DFT results

When gaseous InCl3(py) (name: trichloro(pyridine)indium) is calculated with ωB97M-V without VV10//ωB97X-D3(BJ), the electric dipole moment is 8.67 D.
When HexSH adsorbed on amorphous SiO2 with 2.1 OSiMe3 and 2.1 OH per nm² (coverage 0.69 × 10¹⁴ cm⁻², molecular state) is calculated with RPBE-D3//r²SCAN+rVV10 (remark: not checked against measurements; one small patch, and a learned potential made the glass; the surface is metastable, as it has a lower form), the adsorption energy E_ads (negative = exothermic) is -0.62 eV.
We ran LAK on r²SCAN geometries on an In atom (neighbours O at 2.10, 2.12, 2.13, 2.14 and 2.30 Å; H at 2.18 Å; nearest metal Zn at 2.85 Å; 2.18 Å from the defect) at an O vacancy holding two H (charge +1; as H2; the missing O was bonded to 2 In, 1 Ga and 1 Zn; nearest metals Zn at 2.2 Å, Ga at 2.3 Å, In at 2.6 Å, In at 2.6 Å and Ga at 3.2 Å) in InGaZnO4 in a low-density amorphous state at 4.75 g/cm³ (remark: a learned potential made the glass; this form is never the stable one in HSE06) and found that its s contribution to the local spin moment in the PAW sphere is 0.013 electrons, its α minus β p-electron population in the atom's PAW sphere is 0.014 electrons and its d spin density integrated over the atom's PAW sphere is 0.009 electrons.
We ran HISS on a manganese atom occupying a lanthanum lattice site in hexagonal La2O3 (N↑ − N↓ equivalent to 3 μB at q = +1 and 4 μB at q = 0, higher-lying local minimum at q = 0) (remark: one charge is never the lowest (negative U)) and found that its generalised configuration coordinate offset ΔQ between the +1 and 0 charge states is 2.94 amu^½ Å and its ΔR_max between charge states +1 and 0 is 0.26 Å.
When Ta(NtBu)(NEt2)3 adsorbed on a free sheet of graphene (coverage 0.68 per nm², intact) is calculated with r²SCAN+rVV10, the surface deformation energy is 0.01 eV, the adsorbate distortion energy is 0.04 eV, the E_int between the deformed adsorbate and surface is -0.98 eV and the ΔEc,nl on adsorption (nonlocal dispersion term) is -0.75 eV.
We ran rev-vdW-DF2 on CH3CH2CH2(ads) → CH3CH2CH(ads) + H(ads) on Al-terminated Al3Ta(110) and found that its C-H separation at the saddle point for the dissociating bond is 1.68 Å, its abs(ν_imag) at the TS, rigid slab is 813 1/cm, its Bader charge on the adsorbate in the transition state (net) is -1.59 e and its zero-point energy correction to the forward activation energy is -0.18 eV.
We ran r²SCAN+rVV10//rev-vdW-DF2 on the reaction AlHCl2* → AlCl2* + H* on Ru(0001) (remark: this method puts whole depositions too far uphill) and found that its reaction energy with each species adsorbed separately is 0.06 eV.
When interstitial N in wurtzite ZnO (space group P63mc) (net spin 1 μB at charge +2 and 2 μB at charge +1, in a metastable form at charge +2) is calculated with DD-r²SCAN + one-dimensional multiphonon theory with HSE06 coupling (remark: one charge is never the lowest (negative U); other routes probably dominate; such values missed their lab check badly, and real capture can be far faster), the direct multiphonon hole capture cross-section at room temperature, charge state +1 is 8e-24 cm².
We ran r²SCAN+rVV10 on a freestanding (101)-oriented tetragonal Hf0.5Zr0.5O2 (P42/nmc) thin film with a thickness of 6 cation layers (indexed on a 3.6 × 3.6 × 5.2 Å cell, Hf and Zr in alternate planes, bare, doped with 2 Y for Hf and 1 O vacancy per 45 Å² cell, dopants in the outermost cation layer) (remark: not checked against measurements; the doped film is only metastable) and found that its ⟨ECoN⟩ of Y is 6.5, its mean Y bond distance is 2.340 Å, its average Bader charge on the yttrium atoms is 2.26 e, its minimum distance between yttrium atoms is 3.52 Å, its nearest oxygen vacancy–yttrium distance is 4.05 Å and its mean bond-vector change far from the dopant atoms is 0.02 Å.
When Th3P4-type La3Te4 (r2SCAN-optimized geometry) is calculated with r2SCAN meta-GGA (remark: without dispersion, so weakly bound layers or chains may lie too far apart), the ρ₀λ product (constant mean free path approximation) is 29.4 ×10⁻¹⁶ Ω m².
We ran r2SCAN meta-GGA on Cu substituting for Ru at the Σ9 (221)[1-10] symmetric tilt grain boundary in CsCl-type RuAl (1.25 solute atoms per nm²) and found that its shortest Cu-Al contact is 2.63 Å, its shortest Cu-Ru contact is 2.75 Å, its Bader-analysis charge state of the copper solute (negative = electrons gained) is -0.48 e and its extra boundary-normal displacement of the grains compared with the clean boundary (positive = expansion) is 0.02 Å.
We ran r2SCAN meta-GGA on sphalerite-structure ZnO:Cd (50 at.% of cations) (σ = 0, single SQS configuration, Zn24Cd24O48) (remark: not checked against measurements) and found that its total energy difference with respect to the wurtzite phase is 19.6 meV per formula unit.
We ran rev-vdW-DF2 on the reaction 3 Mo(PF3)6(g) + SiH3N(CH3)2(g) → Mo3Si(s) + 18 PF3(g) + CH3NCH2(g) + 2 H2(g) (remark: this method missed its lab check, putting depositions too far uphill) and found that its reaction energy from total electronic energies is 9.21 eV, its reaction free energy at 200 °C with each gas at 1 bar is -5.33 eV, its reaction free energy at 300 °C with each gas at 1 bar is -8.04 eV and its reaction free energy at 400 °C with each gas at 1 bar is -10.71 eV.
When a free pair of neutral calcium and barium atoms (lowest state identified, spin-unrestricted SCF) is calculated with scalar-relativistic r²SCAN, the expectation value of the total spin-squared operator S² at r = 1.3 Å is 6.01, the expectation value of the total spin-squared operator S² at r = 1.4 Å is 6.01, the expectation value of the total spin-squared operator S² at r = 1.5 Å is 2.22, the expectation value of the total spin-squared operator S² at r = 1.6 Å is 2.07, the expectation value of the total spin-squared operator S² at r = 1.8 Å is 2.01 and the expectation value of the total spin-squared operator S² at r = 2 Å is 2.02.
When a C atom (in C12H27HfO3; bonded to O and 3 C; one of 3 alike) of the adsorbed product of the step O-H* + Hf(OtBu)4 → O-Hf(OtBu)3* + tBuOH on OH-terminated m-HfO2(-111) (terminal OH: 2.3 nm⁻², bridging OH: 2.3 nm⁻²) (coverage 0.76 × 10¹⁴ cm⁻²) is calculated with r²SCAN+rVV10 (remark: the product may have lower forms), the C-O bond distance is 1.46 Å, the minimum bond distance r_min(C–C) is 1.52 Å, the largest bond length d(C–C) is 1.53 Å and the vertical distance above the highest heavy atom of the adsorbate-free surface is 1.8 Å.
We ran rev-vdW-DF2 on the reaction Ir(Me-amd)(CO)* → Ir(Me-amd)* + CO* on Ir(111) (Me-amd: N,N'-dimethylacetamidinate) and found that its Ir-C separation at the saddle point for the dissociating bond is 2.47 Å, its abs(ν_imag) at the TS, rigid slab is 141 1/cm, its Bader charge on the adsorbate in the transition state (net) is 0.12 e and its zero-point energy correction to the forward activation energy is -0.05 eV.
We ran HSE06 on r²SCAN geometries on an O atom (neighbours Zn at 1.90 Å (which has 3 O), Zn at 1.93 Å (3 O), Zn at 1.99 Å (4 O), Zn at 2.08 Å (4 O); H at 2.29 Å; 1.85 Å from the defect) at an O vacancy holding one H (charge 0; as H on metal; the missing O was bonded to 1 Ga and 3 Zn; nearest metals Zn at 1.6 Å, Zn at 1.7 Å, Zn at 1.8 Å, Zn at 3.5 Å and Zn at 3.5 Å) in amorphous mixed oxide of indium, gallium and zinc in the atomic proportions 1:3:6 (remark: a learned potential made the glass; this form is never the stable one in HSE06) and found that its s contribution to the local spin moment in the PAW sphere is 0.006 electrons and its α minus β p-electron population in the atom's PAW sphere is 0.101 electrons.
When gaseous GaC7H18NO, the monomer of Ga2(dmap)2(Me)4 (from the crystal with space group P21/c, 4 formula units per primitive cell, hypothetical packing copied from the In analogue, an ordered model of a disordered crystal) is calculated with rev-vdW-DF2, the electric dipole moment is 4.59 D.
We ran r²SCAN+rVV10//rev-vdW-DF2 on the CHCHCHC adsorbate on the N/Ti-terminated TiN(100) facet (remark: the same calculation in rev-vdW-DF2 missed its lab check) and found that its E_f (vs. CH4(g), H2(g)) is 6.61 eV.
When HfO2 in the tetragonal P42/nmc phase with 6.25% aluminum and 6.25% tantalum substitution on the cation sublattice (σ = 0, single SQS configuration, Hf28Al2Ta2O64) is calculated with HSE06 on r²SCAN+rVV10 geometries (remark: not checked against measurements; the tetragonal cell is distorted, and is tetragonal only on average), the top of the occupied states relative to that of the polar Pca2_1 phase, anion-aligned is -0.16 eV and the conduction band minimum relative to that of the polar Pca21 phase (aligned at the anions) is -0.15 eV.
When (Y, Al) co-substituted perovskite CaTiO3 (1 Y on Ca sites and 1 Al on Ti sites per 8 formula units) (SQS, no configurational averaging, zero stress, space group: P1, pseudocubic axes: a ≤ b ≤ c) is calculated with PBEsol on r²SCAN+rVV10 geometries (remark: this method missed its lab check), the electronic contribution to the permittivity along a is 5.90, the relative permittivity at optical frequencies for E ∥ b is 5.95 and the c-axis electronic dielectric constant is 5.84.
We ran HSE06-D3(BJ)//r²SCAN+rVV10 on the etch step (*N)3Si(NH2) + HF(g) → (*N)2SiF(NH2) + *NH (HF breaking the Si-N back bond) on a-Si3N4 surface at coverages of 4.3 nm⁻² for NH2 and 4.3 nm⁻² for NH (initial d(Si-N) = 1.72, 1.75, 1.77, 1.77 Å at the reacting Si, 1.77 Å bond broken, cell area 1.16 nm²) (remark: one patch of a glass that a learned potential made; one site of one small amorphous model; the saddle covers only a later part of the step; the surface is metastable, as it has a lower form) and found that its calculated thin-slab energy gap at the reaction saddle point, taking surface states into account is 4.56 eV.
When an O atom (bonded to 1 In and 2 Zn; 3.66 Å from the defect) at an O vacancy (charge +2; the missing O was bonded to 3 In; nearest metals In at 2.3 Å, In at 2.4 Å, In at 2.7 Å, Ga at 3.0 Å and Zn at 3.1 Å) in amorphous mixed oxide of indium, gallium and zinc in the atomic proportions 4:2:3 is calculated with r2SCAN meta-GGA (remark: such values missed their lab check; a learned potential made the glass; includes a lasting rearrangement of the glass), the ¹⁷O quadrupole coupling constant (C_Q) is 3.64 MHz and the asymmetry parameter η of the electric field gradient tensor is 0.60.
When Co(CH3CH(CH3)NCHCNCH(CH3)CH3)* dissociating to Co* + CH3CH(CH3)NCHCNCH(CH3)CH3* on CoSi(100) terminated by both Co and Si is calculated with harmonic transition-state theory on optB88-vdW//rev-vdW-DF2 (remark: the same calculation in rev-vdW-DF2 missed its lab check on barriers), the log10 of the forward rate constant in s⁻¹ at 200 °C is 1.9, the log10 of the forward rate constant in s⁻¹ at 300 °C is 3.9, the log10 of the forward rate constant in s⁻¹ at 400 °C is 5.4 and the log10 of the reverse rate constant in s⁻¹ at 300 °C, per site at unit coverages is 7.8.
We ran r2SCAN meta-GGA on CsCl-type PdIn (remark: not checked against measurements) and found that its electron-phonon mass enhancement parameter λ is 0.486, its transport lambda from the Eliashberg transport spectral function, 2∫α²_trF(ω)/ω dω is 0.616 and its logarithmic mean phonon energy, ω_log is 8.55 meV.
When the complex formed by a boron atom occupying a carbon lattice site and an oxygen interstitial in 4H-SiC (4H polytype, charge -1, Cs symmetry, local vibrational mode: the highest of 2, shared by the defect's O and B) is calculated with r2SCAN meta-GGA, the KE(defect O)/KE(mode) is 0.62, the KE(defect B)/KE(mode) is 0.27, the kinetic energy distribution (KED) fraction for one silicon atom 1.58 Å from the defect's oxygen is 0.07 and the angle between the c axis and the displacement of the defect O atom is 68 deg.
We ran r²SCAN-D4//ωB97X-D3(BJ) on the dipolar dissociation (DD) channel e⁻ + IrO2Br → O⁻ + [IrOBr]⁺ + e⁻ (gas phase) (remark: not checked against measurements) and found that its Eth (thermochemical, 0 K) is 13.48 eV.
When the P21/c phase of Hf0.5Zr0.5O2 (coherent with the (111) plane of the polar phase at -1% biaxial strain, in its own most stable orientation, one SQS supercell (Hf16Zr16O64)) is calculated with DFT (PBEsol) (remark: not checked against measurements; the monoclinic phase is strongly distorted), the average clamped static dielectric constant is 22.9, the low-frequency clamped dielectric constant normal to the film, long axis at about 55° and twofold axis at about 55° to the normal, normal within its acute angle is 21.5, the tr(ε∞)/3 is 5.11, the lowest principal low-frequency permittivity at constant strain, electronic plus ionic is 16.5, the intermediate principal component of the static permittivity tensor (clamped) is 22.4 and the highest principal static k value at fixed strain is 29.8.
When Y- and Nb-codoped o-ZrO2 (Pca2₁), Y at 6.25% and Nb at 6.25% of the cation sublattice ((001) film, 0% biaxial strain, one Zr28Y2Nb2O64 SQS) is calculated with r²SCAN+rVV10, the ECN(O) is 3.3 and the mean bond length around O is 2.141 Å.
When the complex formed by gold at a substitutional site and carbon at a substitutional site in Si (N↑ − N↓ equivalent to 0 μB at q = +1 and 1 μB at q = 0) is calculated with HSE06 hybrid DFT (remark: such values missed their lab check), the reorganization energy in charge state +1, from the optimized geometry of charge state 0 is 0.10 eV, the HR factor, q = +1, starting at the q = 0 geometry is 5.0, the accepting-mode phonon energy ħΩ for charge state +1, along the +1/0 configuration coordinate is 20 meV, the reorganization energy in charge state 0, from the optimized geometry of charge state +1 is 0.11 eV, the HR factor, q = 0, starting at the q = +1 geometry is 5.2 and the accepting-mode phonon energy ħΩ for charge state 0, along the +1/0 configuration coordinate is 21 meV.
When the gas-phase dissociative ionization e⁻ + SiH3(NMe2) → SiH2(NMe2) + H⁺ + 2 e⁻ is calculated with r²SCAN-D4//ωB97X-D3(BJ) (remark: not checked against measurements), the Eth (thermochemical, 0 K) is 17.16 eV.
When the reaction W(N(CH3)2)* → W(CH3NCH2)* + H* on W(110) is calculated with rev-vdW-DF2, the C-H separation at the saddle point for the dissociating bond is 1.56 Å, the abs(ν_imag) at the TS, rigid slab is 920 1/cm, the Bader charge on the adsorbate in the transition state (net) is -0.23 e and the zero-point energy correction to the forward activation energy is -0.18 eV.